Relaxed structures from a DFT study of interstitial O near the interface of amorphous SiO2 on amorphous InGaZnO4

They can include metastable forms and reference structures, such as a clean host or a free molecule. Learned potentials proposed many of the starting structures, and made any amorphous part.

A periodic cell (Ga20In20O151Si35Zn20, charge +2), relaxed in r2SCAN:
246
Lattice="11 0 0 0 11 0 0 0 26.3236" pbc="T T T"
O 4.767 10.278 0.083
O 7.634 9.965 0.249
Si 9.323 10.079 0.152
O 6.738 1.894 0.359
O 9.787 0.543 0.501
O 1.571 7.481 0.518
Zn 8.857 2.145 0.556
O 4.673 3.741 0.551
Zn 0.466 5.797 0.584
Ga 6.287 0.171 0.732
O 2.188 2.511 0.741
O 2.122 10.424 0.814
In 5.417 5.787 0.89
O 9.556 6.015 1.006
O 6.639 7.464 1.161
O 10.017 9.027 1.211
In 8.62 7.566 1.888
Ga 0.934 8.725 1.895
Zn 3.038 3.878 1.965
In 1.908 1.003 2.187
O 9.089 3.213 2.159
O 1.089 4.732 2.2
O 6.047 10.833 2.507
O 4.324 5.42 2.675
Zn 4.599 9.409 2.662
O 2.714 8.469 2.843
Ga 10.717 3.61 2.85
O 0.005 7.466 3.104
O 0.75 10.272 3.127
O 6.038 2.875 3.18
O 0.516 2.048 3.39
Zn 7.881 2.459 3.406
O 3.505 10.951 3.356
O 3.184 2.568 3.47
Zn 3.681 7.01 3.738
O 8.175 8.539 3.691
Ga 5.575 4.541 3.785
Zn 7.409 10.287 3.835
O 7.04 5.659 3.926
Zn 0.846 5.888 3.873
In 5.032 1.247 3.997
O 8.566 0.829 4.218
O 5.146 8.265 4.232
Ga 2.243 9.847 4.167
O 10.379 4.5 4.512
In 10.645 0.595 4.614
In 9.974 8.117 4.788
Zn 6.84 7.435 4.853
O 2.425 6.15 4.968
Ga 2.546 2.199 5.169
In 8.423 4.933 5.345
O 6.2 10.953 5.286
O 1.746 0.558 5.446
O 4.804 4.635 5.469
O 7.287 3.172 5.628
O 2.687 9.006 5.711
O 10.652 9.795 5.686
O 4.258 1.913 5.939
O 8.625 6.951 5.918
Zn 5.039 9.376 5.924
O 0.204 6.989 6.169
In 7.848 1.195 6.334
O 1.837 3.545 6.306
Zn 10.816 3.543 6.301
Ga 3.157 4.957 6.268
O 10.043 1.732 6.384
Ga 1.927 7.521 6.515
Ga 5.67 3.524 6.732
O 6.184 7.965 6.87
O 9.419 4.67 7.269
O 8.182 10.297 7.345
In 2.074 10.461 7.289
O 3.207 6.433 7.426
Zn 10.038 10.155 7.432
Ga 10.004 6.482 7.502
O 6.163 1.868 7.648
O 4.287 10.176 7.567
Ga 4.527 1 7.67
O 6.496 4.907 7.819
O 3.968 3.914 7.876
Zn 5.245 6.607 7.936
Ga 7.479 8.706 7.95
O 1.602 8.571 8.153
O 2.754 1.284 8.272
Ga 2.361 3.07 8.415
O 0.349 10.996 8.45
Zn 10.33 1.679 8.451
O 8.458 2.213 8.594
O 8.807 7.503 8.599
Ga 7.951 4.04 8.692
O 0.54 3.208 8.818
O 0.444 6.105 8.77
In 2.354 7.006 9.431
Ga 6.786 1.565 9.505
O 4.497 7.653 9.482
O 5.038 0.767 9.658
Ga 10.869 4.666 9.745
O 6.94 9.179 9.669
Zn 4.826 4.15 9.768
In 4.824 9.671 9.796
O 9.022 4.986 9.913
Zn 0.836 9.645 9.954
O 6.586 3.361 10.108
O 3.087 3.117 10.248
Ga 8.334 6.699 10.264
O 2.741 10.116 10.479
O 3.657 5.611 10.576
In 3.002 1.134 10.717
O 6.593 6.288 10.793
O 10.302 10.535 10.82
O 7.511 0.799 11.03
O 1.411 8.046 11.071
In 8.367 9.848 11.063
Ga 4.891 6.904 11.316
O 0.679 5 11.381
O 9.723 2.6 11.524
Zn 2.541 4.366 11.629
O 9.183 7.623 11.566
Ga 10.575 1.011 11.912
O 4.819 8.767 11.927
O 1.343 1.581 12.081
In 7.641 2.655 12.055
O 8.037 4.761 12.433
In 0.209 6.999 12.403
O 3.836 0.441 12.507
O 7.026 5.533 12.498
In 2.765 9.233 12.621
Zn 10.708 3.852 12.661
O 5.633 2.592 12.863
O 7.593 9.52 12.956
O 4.562 6.352 13.09
O 9.908 0.066 13.44
Si 4.888 1.226 13.439
O 2.87 4.502 13.536
O 2.093 7.211 13.525
Zn 8.488 7.875 13.524
Ga 5.744 9.217 13.555
O 10.377 5.524 13.658
O 10.412 8.429 13.77
O 5.967 0.133 13.911
Si 3.196 6.107 13.905
O 1.355 10.303 13.857
Zn 7.923 0.184 14.036
O 8.257 2.104 14.095
In 1.806 1.505 14.17
O 10.921 2.641 14.162
Si 10.803 9.92 14.213
In 4.829 3.894 14.443
O 6.539 7.777 14.429
O 4.037 9.277 14.508
O 3.944 1.949 14.575
Si 9.533 2.565 15.018
O 6.361 5.061 14.995
Si 9.773 5.493 15.156
O 8.527 6.559 15.188
Si 6.86 6.522 15.399
O 9.184 4.052 15.543
O 3.543 5.909 15.518
O 10.357 10.079 15.772
Si 4.04 9.618 16.113
O 1.657 1.769 16.153
O 10.933 5.883 16.183
O 9.726 1.597 16.291
O 5.371 10.48 16.392
O 7.882 10.849 16.429
O 2.755 10.435 16.628
Si 9.496 0.062 16.721
O 4.357 3.804 16.768
O 6.537 6.927 16.93
Si 3.519 5.228 17.009
O 4.235 8.295 17.001
Si 6.488 0.225 17.238
O 6.174 1.829 17.2
Si 2.339 0.882 17.28
O 2.019 4.946 17.504
Si 0.515 5.572 17.643
Si 4.87 2.599 17.813
Si 5.274 7.385 17.836
O 3.671 1.55 17.956
O 4.364 6.055 18.104
O 0.592 7.025 18.337
O 9.855 10.773 18.252
O 1.313 0.683 18.51
O 10.568 4.569 18.481
O 6.537 10.69 18.762
O 5.879 8.137 19.144
Si 10.856 0.662 19.188
O 5.299 3.277 19.21
O 10.092 2.084 19.283
O 2.635 8.12 19.608
Si 10.35 3.595 19.759
Si 1.196 7.396 19.773
Si 5.94 9.627 19.84
O 4.401 9.961 20.228
O 3.14 4.001 20.435
O 0.05 0.023 20.648
Si 4.734 3.909 20.589
O 1.399 6.034 20.6
O 0.216 8.403 20.564
O 0.679 3.523 20.657
O 9.14 4.143 20.709
O 5.263 5.423 20.821
Si 3.37 8.881 20.84
Si 1.798 4.565 21.106
O 6.76 9.725 21.22
Si 0.622 9.728 21.417
O 4.104 7.729 21.738
O 2.231 9.694 21.653
O 5.1 2.998 21.869
Si 5.027 6.437 22.062
Si 8.874 3.971 22.297
O 6.502 6.945 22.437
O 7.622 3.002 22.553
O 1.927 4.67 22.704
Si 6.824 10.348 22.74
O 6.135 0.814 22.809
Si 6.165 2.414 22.935
O 8.934 8.014 22.87
O 10.942 9.706 22.864
O 10.227 3.444 23.003
O 8.415 10.583 23.03
O 8.558 5.395 23.071
Si 7.87 6.876 23.248
O 4.37 5.564 23.29
Si 9.477 9.443 23.445
O 6.172 9.379 23.839
Si 2.934 5.055 23.891
O 5.766 2.873 24.452
Si 10.615 3.436 24.579
O 2.375 6.346 24.711
O 0.773 2.341 24.836
O 3 3.702 24.802
O 7.59 6.928 24.857
O 9.653 9.414 25.042
O 3.032 0.924 25.146
O 2.852 9.084 25.07
O 10.94 4.922 25.193
O 9.169 3.16 25.306
Si 2.282 2.37 25.439
In 8.734 5.259 25.62
In 6.208 8.46 25.639
Si 2.767 7.571 25.698
Si 3.171 10.467 25.897
Si 5.958 3.205 26.028
O 4.323 7.276 26.174
O 6.889 4.543 26.255

A periodic cell (Ga20In20O151Si35Zn20, charge +2, net moment 2 μB), relaxed in r2SCAN:
246
Lattice="11 0 0 0 11 0 0 0 26.3236" pbc="T T T"
Si 9.322 10.08 0.148
O 4.774 10.288 0.061
O 7.633 9.967 0.244
O 6.735 1.894 0.358
O 9.785 0.548 0.479
O 4.667 3.745 0.543
O 1.571 7.488 0.518
Zn 8.855 2.149 0.557
Zn 0.464 5.803 0.583
Ga 6.286 0.171 0.734
O 2.188 2.516 0.738
O 2.134 10.433 0.817
In 5.414 5.79 0.89
O 9.555 6.022 1.006
O 6.637 7.468 1.159
O 10.014 9.036 1.214
In 8.617 7.571 1.889
Ga 0.939 8.728 1.899
Zn 3.036 3.882 1.967
In 1.921 1.009 2.194
O 9.082 3.214 2.161
O 1.086 4.735 2.193
O 6.049 10.817 2.507
O 4.33 5.416 2.673
Zn 4.61 9.398 2.692
Ga 10.713 3.613 2.846
O 2.729 8.469 2.846
O 0.011 7.472 3.103
O 0.763 10.274 3.128
O 6.032 2.863 3.173
O 0.511 2.049 3.378
Zn 7.881 2.461 3.418
O 3.513 10.948 3.368
O 3.183 2.567 3.471
Zn 3.689 7.004 3.746
O 8.168 8.524 3.697
Ga 5.576 4.531 3.784
Zn 7.408 10.273 3.844
O 7.043 5.644 3.938
Zn 0.853 5.891 3.869
In 5.043 1.233 4.007
O 8.571 0.815 4.21
Ga 2.249 9.842 4.172
O 5.154 8.25 4.264
O 10.38 4.506 4.508
In 10.652 0.599 4.612
In 9.967 8.116 4.785
Zn 6.836 7.411 4.885
O 2.432 6.146 4.955
Ga 2.561 2.214 5.178
O 6.2 10.93 5.296
O 1.753 0.575 5.449
In 8.422 4.921 5.364
O 4.809 4.622 5.468
O 7.297 3.145 5.603
O 2.685 9.005 5.721
O 10.668 9.794 5.676
O 4.275 1.919 5.943
O 8.614 6.946 5.923
Zn 5.032 9.334 5.967
O 0.189 6.981 6.155
In 7.861 1.18 6.319
O 1.865 3.556 6.329
Zn 10.844 3.565 6.283
Ga 3.184 4.993 6.288
O 10.054 1.759 6.366
Ga 1.903 7.522 6.513
Ga 5.681 3.513 6.724
O 6.183 7.939 6.945
O 9.446 4.671 7.281
O 8.229 10.306 7.319
In 2.07 10.476 7.286
Zn 10.084 10.122 7.439
O 3.084 6.413 7.457
Ga 9.995 6.5 7.501
O 6.184 1.847 7.648
O 4.276 10.197 7.572
Ga 4.523 1.019 7.671
O 6.574 4.845 7.792
O 4.018 3.906 7.893
Ga 7.497 8.747 7.941
O 1.523 8.609 8.144
O 2.748 1.3 8.271
Zn 5.549 6.604 8.284
Zn 10.351 1.701 8.413
Ga 2.377 3.095 8.404
O 0.349 0.029 8.466
O 8.478 2.196 8.612
O 8.83 7.549 8.598
Ga 7.995 4.012 8.698
O 0.555 3.228 8.833
O 0.393 6.149 8.805
In 2.319 7.018 9.404
Ga 6.792 1.542 9.489
O 4.353 7.744 9.473
O 6.917 9.254 9.633
O 5.016 0.802 9.669
Ga 10.863 4.683 9.742
Zn 4.85 4.137 9.777
In 4.803 9.713 9.784
O 9.015 4.972 9.95
Zn 0.819 9.64 9.936
O 6.612 3.328 10.165
Ga 8.257 6.683 10.209
O 3.089 3.124 10.25
O 6.447 6.373 10.266
O 3.662 5.617 10.543
O 2.712 10.13 10.508
In 2.966 1.148 10.709
O 10.281 10.488 10.842
O 7.494 0.735 11.009
O 1.379 8.046 11.072
In 8.347 9.787 11.067
Ga 4.906 6.921 11.225
O 0.68 4.984 11.391
O 9.669 2.577 11.569
Zn 2.566 4.392 11.613
O 9.079 7.568 11.578
Ga 10.542 0.976 11.906
O 4.838 8.775 11.92
O 1.294 1.593 12.075
In 7.614 2.535 12.055
In 0.199 6.974 12.386
O 3.788 0.484 12.528
O 7.992 4.756 12.613
In 2.758 9.212 12.591
Zn 10.758 3.803 12.652
O 7.151 5.628 12.688
O 5.642 2.597 12.897
O 4.618 6.341 13.025
O 7.599 9.513 12.991
O 9.905 0.059 13.463
Si 4.876 1.226 13.451
O 2.92 4.494 13.521
O 2.128 7.18 13.486
O 10.302 5.503 13.623
Zn 8.504 7.896 13.574
Ga 5.74 9.2 13.553
O 10.424 8.413 13.758
O 5.957 0.124 13.884
Si 3.257 6.1 13.863
O 1.357 10.286 13.854
Zn 7.914 0.159 14.091
O 8.248 2.09 14.105
In 1.812 1.477 14.151
O 10.926 2.643 14.178
Si 10.807 9.907 14.215
O 6.533 7.755 14.445
In 4.829 3.869 14.51
O 4.034 9.26 14.502
O 3.954 1.935 14.611
Si 9.534 2.553 15.02
O 6.349 5.053 15.077
Si 9.763 5.475 15.152
O 8.526 6.551 15.212
Si 6.859 6.521 15.441
O 9.174 4.038 15.549
O 3.589 5.905 15.491
O 10.349 10.048 15.775
O 1.654 1.749 16.136
O 10.947 5.866 16.149
Si 4.04 9.61 16.103
O 9.729 1.577 16.285
O 5.37 10.481 16.372
O 7.877 10.844 16.416
O 2.754 10.421 16.622
Si 9.495 0.045 16.72
O 4.347 3.799 16.78
Si 3.532 5.242 16.993
O 6.562 6.958 16.966
O 4.245 8.296 17.003
Si 6.48 0.221 17.232
O 6.165 1.825 17.198
Si 2.333 0.869 17.27
O 2.028 4.968 17.475
Si 0.52 5.576 17.621
Si 4.86 2.59 17.822
Si 5.28 7.395 17.853
O 3.661 1.54 17.952
O 4.377 6.056 18.096
O 0.585 7.032 18.311
O 9.841 10.766 18.254
O 1.302 0.668 18.494
O 10.579 4.568 18.462
O 6.529 10.682 18.751
Si 10.849 0.66 19.182
O 5.292 3.264 19.217
O 5.868 8.139 19.169
O 10.094 2.087 19.265
O 2.628 8.124 19.591
Si 10.353 3.598 19.746
Si 1.186 7.402 19.751
Si 5.932 9.636 19.848
O 4.391 9.968 20.228
O 3.138 4.014 20.431
O 0.206 8.409 20.542
O 0.043 0.028 20.644
O 0.681 3.524 20.646
Si 4.729 3.909 20.594
O 1.385 6.036 20.573
O 9.143 4.145 20.694
O 5.268 5.421 20.817
Si 3.361 8.881 20.83
Si 1.792 4.575 21.098
O 6.758 9.744 21.221
Si 0.612 9.727 21.408
O 2.22 9.69 21.642
O 4.094 7.725 21.722
O 5.089 2.999 21.875
Si 5.022 6.439 22.055
Si 8.871 3.976 22.285
O 6.493 6.955 22.432
O 7.617 3.007 22.533
O 1.917 4.692 22.695
Si 6.824 10.356 22.747
O 6.134 0.821 22.817
Si 6.165 2.421 22.937
O 8.924 8.018 22.864
O 10.935 9.699 22.855
O 10.221 3.451 22.996
O 8.415 10.588 23.035
O 8.55 5.401 23.05
Si 7.862 6.878 23.242
O 4.362 5.568 23.282
Si 9.472 9.441 23.445
O 6.172 9.378 23.835
Si 2.926 5.064 23.887
O 5.775 2.887 24.451
Si 10.607 3.443 24.574
O 2.371 6.356 24.708
O 0.767 2.35 24.834
O 2.991 3.708 24.791
O 7.582 6.924 24.85
O 9.653 9.405 25.04
O 3.026 0.932 25.139
O 2.849 9.092 25.069
O 10.931 4.93 25.187
O 9.162 3.166 25.302
Si 2.277 2.377 25.437
In 8.729 5.264 25.625
In 6.203 8.465 25.64
Si 2.765 7.579 25.697
Si 3.174 10.476 25.893
Si 5.958 3.209 26.031
O 4.321 7.28 26.169
O 6.89 4.544 26.267

A periodic cell (Ga20In20O151Si35Zn20, charge +2, net moment 2 μB), relaxed in r2SCAN:
246
Lattice="11 0 0 0 11 0 0 0 26.3236" pbc="T T T"
Si 9.323 10.079 0.145
O 4.774 10.286 0.061
O 7.634 9.965 0.243
O 6.736 1.892 0.356
O 9.787 0.547 0.474
O 4.668 3.744 0.54
O 1.574 7.486 0.517
Zn 8.857 2.148 0.552
Zn 0.466 5.803 0.58
Ga 6.287 0.169 0.733
O 2.19 2.514 0.737
O 2.134 10.43 0.816
In 5.416 5.788 0.891
O 9.558 6.022 1.003
O 6.64 7.465 1.157
O 10.017 9.036 1.212
In 8.621 7.571 1.886
Ga 0.943 8.73 1.897
Zn 3.038 3.881 1.967
In 1.922 1.008 2.193
O 9.085 3.215 2.154
O 1.088 4.734 2.191
O 6.05 10.818 2.506
O 4.331 5.415 2.674
Zn 4.611 9.399 2.692
Ga 10.715 3.614 2.844
O 2.731 8.47 2.847
O 0.014 7.472 3.1
O 0.765 10.275 3.126
O 6.034 2.864 3.175
O 0.511 2.049 3.375
Zn 7.882 2.461 3.407
O 3.513 10.949 3.367
O 3.183 2.568 3.472
Zn 3.691 7.004 3.746
O 8.17 8.527 3.693
Ga 5.576 4.531 3.788
Zn 7.409 10.274 3.842
O 7.044 5.644 3.936
Zn 0.856 5.892 3.865
In 5.043 1.234 4.007
O 8.572 0.819 4.206
Ga 2.249 9.843 4.173
O 5.156 8.251 4.263
O 10.381 4.506 4.507
In 10.653 0.601 4.61
In 9.968 8.116 4.781
Zn 6.838 7.412 4.883
O 2.434 6.147 4.954
Ga 2.563 2.215 5.18
O 6.202 10.931 5.294
O 1.754 0.576 5.449
In 8.424 4.922 5.363
O 4.811 4.626 5.472
O 7.297 3.151 5.608
O 2.688 9.006 5.722
O 10.673 9.792 5.668
O 4.276 1.922 5.943
O 8.614 6.946 5.917
Zn 5.033 9.335 5.966
O 0.188 6.982 6.153
In 7.862 1.184 6.314
O 1.865 3.557 6.332
Zn 10.844 3.569 6.282
Ga 3.184 4.995 6.289
O 10.053 1.765 6.363
Ga 1.9 7.524 6.514
Ga 5.685 3.519 6.729
O 6.187 7.944 6.946
O 9.446 4.676 7.288
O 8.238 10.312 7.307
In 2.075 10.478 7.287
Zn 10.092 10.116 7.433
O 3.067 6.409 7.46
Ga 9.997 6.505 7.502
O 6.187 1.847 7.648
O 4.28 10.203 7.571
Ga 4.523 1.026 7.672
O 6.576 4.848 7.803
O 4.019 3.904 7.894
Ga 7.5 8.76 7.935
O 1.521 8.614 8.144
O 2.749 1.304 8.271
Zn 5.58 6.613 8.304
Zn 10.352 1.702 8.409
Ga 2.374 3.097 8.406
O 0.35 0.032 8.458
O 8.483 2.204 8.618
O 8.832 7.559 8.587
Ga 8.003 4.021 8.706
O 0.554 3.232 8.843
O 0.389 6.159 8.814
In 2.323 7.027 9.405
Ga 6.795 1.542 9.486
O 4.357 7.746 9.471
O 6.922 9.283 9.622
O 5.015 0.809 9.674
Zn 4.846 4.137 9.772
Ga 10.864 4.691 9.75
In 4.806 9.717 9.777
Zn 0.819 9.658 9.941
O 9.015 4.981 9.97
O 6.609 3.328 10.159
Ga 8.277 6.707 10.213
O 3.089 3.126 10.253
O 6.468 6.404 10.275
O 3.671 5.62 10.545
O 2.716 10.14 10.496
In 2.969 1.153 10.719
O 10.288 10.532 10.838
O 7.497 0.746 11.011
O 1.388 8.062 11.077
In 8.36 9.803 11.058
Ga 4.917 6.926 11.226
O 0.686 4.995 11.4
O 9.121 7.643 11.539
O 9.647 2.613 11.586
Zn 2.572 4.396 11.616
Ga 10.534 1.008 11.917
O 4.838 8.777 11.916
O 1.29 1.617 12.081
In 7.594 2.545 12.055
In 0.211 6.985 12.39
O 3.76 0.452 12.549
O 6.939 4.798 12.54
O 7.849 5.588 12.629
In 2.763 9.22 12.59
Zn 10.75 3.827 12.662
O 5.612 2.547 12.894
O 4.638 6.338 13.024
O 7.599 9.534 12.981
O 9.9 0.071 13.467
Si 4.852 1.192 13.47
O 2.943 4.487 13.521
O 2.14 7.168 13.48
Ga 5.746 9.183 13.547
O 10.273 5.517 13.616
Zn 8.514 7.921 13.568
O 10.426 8.419 13.764
O 5.94 0.1 13.91
Si 3.277 6.095 13.861
O 1.353 10.292 13.851
Zn 7.901 0.172 14.083
O 8.229 2.108 14.101
In 1.8 1.483 14.159
O 10.912 2.648 14.177
Si 10.804 9.917 14.216
O 6.573 7.71 14.371
In 4.843 3.846 14.513
O 4.043 9.226 14.508
O 3.941 1.916 14.629
Si 9.52 2.561 15.019
O 6.356 5.042 15.093
Si 9.762 5.482 15.158
O 8.539 6.562 15.264
Si 6.869 6.513 15.43
O 9.164 4.045 15.547
O 3.601 5.904 15.49
O 10.35 10.057 15.776
O 1.633 1.762 16.143
O 10.974 5.843 16.134
Si 4.027 9.597 16.106
O 9.707 1.58 16.281
O 5.368 10.443 16.392
O 7.87 10.836 16.413
O 2.745 10.436 16.591
Si 9.486 0.047 16.718
O 4.35 3.789 16.774
O 6.532 7.011 16.926
Si 3.543 5.236 16.99
O 4.189 8.292 17.027
Si 6.475 0.207 17.235
O 6.153 1.81 17.19
Si 2.323 0.872 17.264
O 2.042 4.964 17.48
Si 0.531 5.568 17.615
Si 4.854 2.58 17.82
Si 5.261 7.404 17.846
O 3.65 1.537 17.951
O 4.395 6.043 18.093
O 0.586 7.026 18.301
O 9.83 10.768 18.252
O 1.296 0.651 18.489
O 10.588 4.562 18.456
O 6.532 10.685 18.76
Si 10.845 0.654 19.18
O 5.29 3.255 19.213
O 5.863 8.141 19.16
O 10.097 2.085 19.261
O 2.626 8.116 19.59
Si 10.358 3.595 19.742
Si 1.183 7.397 19.744
Si 5.93 9.634 19.849
O 4.387 9.964 20.227
O 3.14 4.017 20.429
O 0.202 8.406 20.532
O 0.039 0.024 20.641
O 0.685 3.518 20.643
Si 4.731 3.904 20.59
O 1.376 6.031 20.568
O 9.148 4.144 20.689
O 5.274 5.415 20.814
Si 3.359 8.874 20.827
Si 1.792 4.573 21.095
O 6.754 9.737 21.223
Si 0.608 9.721 21.403
O 2.216 9.682 21.638
O 4.093 7.718 21.717
O 5.089 2.993 21.871
Si 5.024 6.433 22.052
Si 8.873 3.973 22.279
O 6.492 6.953 22.43
O 7.618 3.004 22.525
O 1.917 4.692 22.692
Si 6.823 10.352 22.747
O 6.135 0.818 22.816
Si 6.167 2.418 22.933
O 8.923 8.014 22.861
O 10.933 9.692 22.85
O 10.223 3.449 22.992
O 8.549 5.397 23.045
O 8.414 10.584 23.032
Si 7.862 6.873 23.239
O 4.363 5.563 23.278
Si 9.471 9.437 23.443
O 6.171 9.376 23.837
Si 2.927 5.06 23.884
O 5.78 2.887 24.448
Si 10.608 3.441 24.571
O 2.374 6.352 24.707
O 0.768 2.348 24.832
O 2.992 3.704 24.787
O 7.583 6.92 24.848
O 9.653 9.402 25.038
O 3.025 0.928 25.137
O 2.852 9.089 25.067
O 10.932 4.928 25.184
O 9.162 3.165 25.297
Si 2.278 2.374 25.435
In 8.731 5.262 25.624
In 6.205 8.462 25.64
Si 2.768 7.576 25.696
Si 3.175 10.473 25.892
Si 5.96 3.208 26.029
O 4.324 7.277 26.169
O 6.892 4.542 26.267

A periodic cell (Ga20In20O151Si35Zn20, charge +1, net moment 1 μB), relaxed in r2SCAN:
246
Lattice="11 0 0 0 11 0 0 0 26.3236" pbc="T T T"
Si 9.328 10.102 0.111
O 4.733 10.292 0.105
O 7.634 9.993 0.178
O 6.729 1.913 0.418
O 9.781 0.566 0.478
O 1.558 7.484 0.515
Zn 8.841 2.158 0.617
O 4.647 3.773 0.585
Zn 0.471 5.793 0.567
Ga 6.281 0.175 0.711
O 2.154 2.519 0.721
O 2.066 10.428 0.8
In 5.423 5.817 0.93
O 9.568 6.021 1.006
O 6.678 7.477 1.157
O 10.013 9.047 1.167
Zn 3.01 3.903 1.949
In 8.667 7.576 1.916
Ga 0.912 8.755 1.875
In 1.867 1.026 2.171
O 9.06 3.251 2.188
O 1.079 4.762 2.196
O 6.045 10.836 2.478
Zn 4.589 9.431 2.622
O 4.3 5.45 2.674
O 2.68 8.493 2.816
Ga 10.697 3.653 2.862
O 10.945 7.514 3.09
O 0.708 10.285 3.137
O 6.008 2.905 3.158
O 3.489 10.967 3.296
O 0.488 2.077 3.368
O 3.16 2.569 3.411
Zn 7.857 2.532 3.471
Zn 3.658 7.04 3.713
O 8.175 8.591 3.674
Ga 5.553 4.566 3.778
Zn 7.396 10.33 3.82
O 7.013 5.691 3.899
Zn 0.809 5.949 3.876
In 5.009 1.265 3.959
Ga 2.236 9.877 4.131
O 8.558 0.86 4.212
O 5.119 8.289 4.187
O 10.351 4.586 4.489
In 10.636 0.634 4.64
Zn 6.828 7.477 4.809
In 9.974 8.221 4.804
O 2.412 6.199 4.938
Ga 2.506 2.249 5.113
O 6.158 10.965 5.236
O 1.744 0.586 5.385
O 4.764 4.649 5.446
In 8.397 4.998 5.355
O 7.295 3.204 5.566
O 2.638 9.056 5.693
O 10.54 9.891 5.801
O 4.216 1.955 5.884
O 8.604 7.008 5.871
Zn 5.019 9.412 5.878
O 0.215 7.049 6.133
O 1.821 3.609 6.193
Ga 3.12 4.974 6.244
In 7.915 1.251 6.31
O 10.11 1.881 6.297
Zn 10.841 3.685 6.296
Ga 1.937 7.553 6.489
Ga 5.619 3.526 6.697
O 6.177 7.997 6.811
In 1.944 10.52 7.237
O 9.427 4.811 7.283
O 3.164 6.438 7.399
O 6.109 1.841 7.534
Ga 9.998 6.66 7.502
O 4.227 10.193 7.514
O 8.062 10.52 7.505
Ga 4.455 1.02 7.597
O 6.513 4.944 7.652
Zn 9.95 9.891 7.658
O 3.961 3.943 7.9
Zn 5.281 6.591 7.879
Ga 7.468 8.785 7.87
O 2.716 1.294 8.223
O 1.627 8.626 8.183
Zn 10.366 1.699 8.323
O 9.191 8.147 8.304
O 8.48 2.254 8.384
O 0.283 0 8.481
Ga 2.415 3.067 8.528
Ga 7.937 4.069 8.547
O 0.575 3.27 8.757
O 0.377 6.159 8.774
Ga 6.836 1.414 9.257
In 2.272 6.974 9.397
O 4.398 7.644 9.365
O 5.025 0.746 9.634
O 6.799 8.998 9.591
In 4.75 9.661 9.63
Ga 10.767 4.681 9.664
O 6.623 3.24 9.873
Zn 4.907 4.194 9.908
O 8.929 4.861 9.914
Zn 0.954 9.649 9.977
O 3.177 3.102 10.311
O 6.267 5.883 10.636
O 7.681 0.599 10.675
O 3.463 5.663 10.657
O 2.871 10.123 10.708
In 8.365 9.562 10.838
O 10.335 10.231 10.9
In 3.193 1.14 10.955
Ga 4.846 6.898 11.069
O 1.423 7.993 11.119
Ga 7.956 5.706 11.315
O 9.796 2.405 11.391
O 0.468 4.944 11.359
In 7.756 2.535 11.593
Zn 2.319 4.321 11.561
O 8.973 7.194 11.692
Ga 10.622 0.821 11.823
O 1.316 1.527 11.948
O 4.758 8.511 11.999
In 0.126 6.901 12.348
O 5.927 2.394 12.507
Zn 10.279 3.875 12.616
O 8.032 4.383 12.634
In 2.701 8.936 12.726
O 7.611 9.426 12.78
O 3.661 1.152 13.044
O 5.149 4.84 13.071
O 4.411 5.938 13.198
O 9.929 0.065 13.443
O 2.421 4.186 13.507
O 2.093 6.895 13.513
Zn 8.534 7.869 13.541
Ga 5.784 9.118 13.495
Si 5.17 1.432 13.591
O 5.954 0.004 13.652
O 10.32 5.524 13.732
O 10.405 8.393 13.695
Zn 7.926 0.138 13.754
O 1.372 10.17 13.754
In 1.893 1.999 13.954
O 10.858 2.695 14.113
Si 2.898 5.623 14.084
O 8.226 2.034 14.227
Si 10.842 9.879 14.158
In 6.712 3.636 14.357
O 6.677 7.672 14.359
O 4.108 9.148 14.501
O 5.256 2.272 14.94
Si 9.572 2.5 15.061
Si 9.807 5.447 15.249
O 9.092 4.001 15.548
O 6.371 5.238 15.496
O 8.671 6.605 15.476
O 3.326 5.652 15.617
Si 7.014 6.675 15.614
O 10.392 10.002 15.726
O 2.138 2.014 15.93
Si 4.086 9.65 16.07
O 0.083 5.613 16.2
O 9.869 1.526 16.3
O 5.437 10.514 16.295
O 2.782 10.512 16.446
O 7.947 10.793 16.491
Si 9.557 10.979 16.703
O 6.607 7.353 17.012
Si 2.491 0.987 17.097
O 4.42 3.721 17.082
Si 3.574 5.073 17.123
O 4.193 8.417 17.099
Si 6.54 0.16 17.263
O 6.338 1.761 17.43
Si 0.584 5.467 17.72
O 2.09 4.875 17.758
Si 5.244 7.476 17.888
O 3.8 1.384 17.987
Si 4.973 2.492 17.958
O 4.449 6.083 18.037
O 1.278 0.913 18.163
O 9.966 10.706 18.229
O 0.565 6.972 18.319
O 10.562 4.517 18.536
O 6.494 10.516 18.747
Si 10.972 0.684 19.058
O 10.106 2.028 19.311
O 5.756 8.063 19.315
O 5.344 3.054 19.437
O 2.603 8.079 19.628
Si 10.345 3.536 19.805
Si 1.148 7.375 19.759
Si 5.878 9.584 19.91
O 4.346 9.937 20.328
O 3.134 4.04 20.44
O 0.388 0.036 20.465
O 0.169 8.409 20.521
O 1.312 6.021 20.614
O 0.67 3.495 20.715
Si 4.709 3.834 20.686
O 9.103 4.066 20.72
O 5.317 5.327 20.89
Si 3.348 8.796 20.884
Si 1.781 4.569 21.117
O 6.723 9.745 21.268
Si 0.645 9.725 21.356
O 4.082 7.628 21.749
O 2.207 9.537 21.757
O 4.935 2.985 22.042
Si 5.053 6.381 22.088
Si 8.814 3.947 22.306
O 6.509 6.956 22.442
O 7.516 3.038 22.57
O 1.944 4.699 22.711
O 10.834 9.855 22.724
Si 6.748 10.352 22.789
O 6.064 0.816 22.872
O 8.93 8.042 22.862
Si 6.087 2.413 23.013
O 10.152 3.393 23.021
O 8.565 5.403 23.04
O 8.327 10.603 23.104
Si 7.886 6.881 23.238
O 4.406 5.545 23.349
Si 9.446 9.49 23.416
Si 2.952 5.045 23.908
O 6.08 9.365 23.86
O 5.746 2.86 24.537
Si 10.577 3.422 24.587
O 2.391 6.33 24.739
O 0.748 2.335 24.817
O 2.991 3.682 24.798
O 7.612 6.93 24.848
O 9.714 9.457 25.001
O 3 0.914 25.137
O 2.839 9.078 25.077
O 10.919 4.916 25.174
O 9.145 3.162 25.346
Si 2.254 2.361 25.426
In 8.721 5.261 25.645
In 6.215 8.448 25.649
Si 2.767 7.569 25.713
Si 3.142 10.465 25.902
Si 5.943 3.222 26.098
O 4.322 7.295 26.205
O 6.877 4.56 26.301
